reaction Ti(N(CH3)2)3(Cp)* → Ti(N(CH3)2)2(Cp)* + N(CH3)2* on Si-terminated C54-TiSi2(111) precovered with 7.7 CH3 per nm², periodic surface cell of 1.82 square nanometres / rev-vdW-DF2 (remark: the barrier may be too high, as the path starts above the reactants' lowest state; the surface itself rearranges; the layer rearranges into a higher form than its reference, and a lower one may exist) / Ti-N distance in the transition state (breaking bond): 3.29 Å / magnitude of the transition state's imaginary frequency (rigid slab): 63 cm-1 / net Bader charge on the adsorbate in the transition state: -0.43 e / zero-point correction to the forward barrier: 0.01 eV